Computed values

Compound	Space group	Functional	Remark	net magnetization [μ_B/atom]
RhTeI	C2/m	r²SCAN+rVV10	-	0.00
K2NaLu3O6	C2/m	r²SCAN	-	0.00
LaRh3B2	P6/mmm	r²SCAN	-	0.00
PdLi<sub>2</sub>Cl<sub>6</sub>	C2/m	vdW-DF-cx	-	0.00
Ga<sub>2</sub>Hf<sub>4</sub>C<sub>3</sub>	R-3m	r²SCAN	-	0.00
Ir<sub>3</sub>Ca<sub>2</sub>Si	R-3m	r²SCAN	-	0.00
SrScSb	P4/nmm	r²SCAN+rVV10	-	0.58
Al<sub>5</sub>Be<sub>4</sub>B<sub>11</sub>O<sub>28</sub>	P1	r²SCAN	-	0.00
Au2ZrCl6	I4/m	r²SCAN+rVV10	-	0.00
ReWB<sub>6</sub>	R3m	r²SCAN	-	0.00
Cd<sub>2</sub>Br<sub>3</sub>	P-3m1	r²SCAN+rVV10	-	0.00
TaKN<sub>2</sub>	P4/nmm	r²SCAN+rVV10	-	0.00
PbCuSc	P6<sub>3</sub>mc	r²SCAN	-	0.00
AuOF	P21/c	r²SCAN+D4	-	0.00
LaNdPt2InSnGe2	Immm	r²SCAN	4f moments left out	0.00
NbRhSb	Pnma	r²SCAN	-	0.00